{"formula": "PtNiDyO4", "sg": "No. 2", "xc": "r2SCAN+U", "formation energy from the elements [eV atom⁻¹]": -1.98}
{"formula": "Li2CoP4O12", "sg": "Pnma", "xc": "HSE06", "calculated direct band gap [eV]": 5.02, "mass density [g/cm3]": 2.90, "energy relative to competing phases [meV atom⁻¹]": 12}
{"formula": "ZrGe2N4", "sg": "Pm", "xc": "r2SCAN", "volume per atom [Å³/atom]": 12.6}
{"formula": "V2NbC2Se2", "sg": "No. 164", "case": "double counting: fixed, bands: pbesol, kelvin: 600", "xc": "PBEsol+DMFT at 600 K with a fixed double counting", "minimum of the magnetic-ion character at the VBM and at the CBM (DMFT, 0 if gapless or if the gap is set by a wide band) [%]": 0.00}
{"formula": "Ni5Sc(20-21) slab", "sg": "No. 191", "xc": "r2SCAN", "vacuum work function [eV]": 4.21}
{"formula": "InYBa3Sb4", "sg": "No. 58", "xc": "r2SCAN", "formation energy from the elements [eV atom⁻¹]": -1.15}
{"formula": "Sn2CoO6", "sg": "No. 60", "xc": "r2SCAN+U+rVV10", "formation energy from the elements [eV atom⁻¹]": -1.54}
{"formula": "Ti2AlO4", "sg": "No. 227", "xc": "r2SCAN+U", "altermagnetic (AM) stabilisation energy ΔE = min(E_non-AM) − min(EAM) [meV per magnetic atom]": -11.2}
{"formula": "Sn3AlSb3", "sg": "No. 156", "xc": "r2SCAN+rVV10", "volume per atom [Å³/atom]": 29.6}
{"formula": "Te2SeO9", "sg": "No. 165", "xc": "diffusion Monte Carlo on cohesion (with LDA's fixed nodes)", "cohesive energy E_coh from diffusion quantum Monte Carlo [eV atom⁻¹]": 3.10}
{"formula": "ZnAl2Te4", "sg": "P2", "xc": "r2SCAN+rVV10", "formation energy from the elements [eV atom⁻¹]": -0.48}
{"formula": "Tl4Pd11NiH3", "sg": "No. 99", "xc": "r2SCAN", "incompressibility [GPa]": 148}
{"formula": "Ag2InAlO4", "sg": "Pnnm", "xc": "r2SCAN", "total magnetic moment per atom [Bohr magnetons per atom]": 0.00}
{"formula": "BiIrCo2", "sg": "No. 11", "xc": "r2SCAN+rVV10", "volume per atom [Å³/atom]": 16.7}
{"formula": "boron subarsenide", "sg": "No. 64", "xc": "r2SCAN+rVV10", "formation energy from the elements [eV atom⁻¹]": -0.21}
{"formula": "Ga2BiO5", "sg": "No. 7", "xc": "HSE06+D3", "volume per atom [Å³/atom]": 11.0}